An O atom (bonded to 1 In, 1 Ga and 1 Zn; 3.17 Å from the defect) at an O vacancy holding one H (charge +1; as H on metal; the missing O was bonded to 2 In and 2 Zn; nearest metals In at 2.2 Å, Zn at 2.3 Å, Zn at 3.2 Å, In at 3.3 Å and Ga at 3.5 Å) in amorphous InGaZnO4 of low density (5.24 g/cm³) was studied in r²SCAN (remark: such values missed their lab check; a learned potential made the glass; includes a lasting rearrangement of the glass), where its NQCC C_Q for ¹⁷O equals 5.79 MHz and its EFG asymmetry parameter η equals 0.15.